* Ca₃SbCl₃ [Pm3̄m, no. 221]: GW (G0W0 from HSE06) computed electronic band gap 4.0 eV